{"formula": "isolated Mo atom on Cu(100) precovered with 1/4 monolayer of S", "xc": "r²SCAN+rVV10", "remark": "this method missed its lab check on metal adatoms; the adatom is metastable, as it's lower once it enters or rearranges the surface; functionals disagree on its spin; the added element's arrangement is assumed", "ΔE_ads from the free atom (negative = exothermic) [eV]": -3.484}
{"formula": "single Co adatom on a single pseudomorphic layer of Ta on Mo(110)", "xc": "RPBE", "remark": "the same calculation in r2SCAN+rVV10 missed its lab check on metal adatoms; functionals disagree on its spin; the added element's arrangement is assumed", "ΔE_ads from the free atom (negative = exothermic) [eV]": -4.197}
{"formula": "single Co adatom on Ru(0001) with Sn in a quarter of its top layer", "xc": "RPBE", "remark": "the same calculation in r2SCAN+rVV10 missed its lab check on metal adatoms; the added element's arrangement is assumed", "ΔE_ads from the free atom (negative = exothermic) [eV]": -3.205}
{"formula": "Pd/W(211) (single adatom)", "xc": "r²SCAN+rVV10", "remark": "this method missed its lab check on metal adatoms; the program warned about an electronic state; the slab's magnetism may be an artefact", "ΔE_ads from the free atom (negative = exothermic) [eV]": -5.284}